Simulation summary

## rhombohedral KNbO3 (space group R3m), +1% biaxial strain in the (0001) plane
GGA-PBEsol results
CBM effective mass: 0.62 m_0

## Sn2PtS5Se (space group P3m1), -1% [0001] uniaxial strain
LDA results
remark: doubtful: the gap is so narrow that the bands may be inverted
CBM effective mass: 0.34 m_0

## BaPbZr2O6 (space group Amm2), at 12 GPa
r²SCAN results
CBM effective mass: 0.61 m_0

## TaNbO5 (space group P2/m), biaxial ε∥ = -2.4%, (001) plane
GLLB-SC results
remark: doubtful
CBM effective mass: 2.47 m_0

## Ag2Se (space group Pn-3m)
LDA results
CBM effective mass: 0.27 m_0
experiment: Ag2Se (P212121): electron mass 0.19 m_e (in equilibrium with silver)

## ordered W0.25Mo0.75S2 (space group P-6m2)
LDA results
CBM effective mass: 0.56 m_0

## ordered Ge0.2Si0.8 (space group R3m), biaxially strained by +1.5% in the (0001) plane, cell otherwise fixed
GGA-PBEsol results
CBM effective mass: 0.27 m_0

## In2Ga6Se5S3 (space group P3m1), +1.6% uniaxial strain along [11-20], other dimensions held
PBE+D3(BJ) results
CBM effective mass: 0.12 m_0